DFT results

compound  space group  theory  result
RaSrSi  Pnma  r2SCAN meta-GGA  field gradient Vzz (Si) -0.22 ×10²¹ V/m²; field gradient's asymmetry (Si) 0.83
YScOSe₂  P4/nmm  r2SCAN meta-GGA  volume 21 Å³ per atom
Fe2Pt2Cu3  C2/m  r2SCAN meta-GGA  magnetic moment 1.0 μB per atom
Fr2RbNiF6  I4/mmm  r2SCAN+U  magnetic moment 0.1 μB per atom
Nb2RhIrSn2  Pm  r2SCAN meta-GGA  theoretical band gap 0.8 eV
GdY2Mg3ZnGa2  Amm2  r2SCAN meta-GGA  electrons per atom (filled shells, Gd 5d) 2.4; band centre from the Fermi level (filled shells, Gd 5d) -1.54 eV; electrons per atom (filled shells, Gd 4f) 7.0; band centre from the Fermi level (filled shells, Gd 4f) -5.33 eV; electrons per atom (filled shells, Y 4d) 2.2; band centre from the Fermi level (filled shells, Y 4d) -1.50 eV
Rb₂Po₅  C2/m  r2SCAN+rVV10  mean Bader basin volume (Rb) 30.1 Å³; mean Bader basin volume (Po) 46.8 Å³
Sn₂SeBrCl  P2/c  r2SCAN+rVV10  hole mass (normal to the bc plane) 0.16 m_e; hole mass (along b) 0.57 m_e; hole mass (along c) 0.68 m_e